o-SiP, 2D sheet, 1 layer by PBE+D3(BJ) -> electron affinity (EA) 3.9 eV
ZrOTe [P213, #198] by DFT-r2SCAN -> B0 117 GPa